Ti2WCu (space group P4/mmm), neutral missing Ti atom, 32-atom cell, from the pure elements
functional: r2SCAN+D3(BJ)-ATM
formation enthalpy: 3.46 eV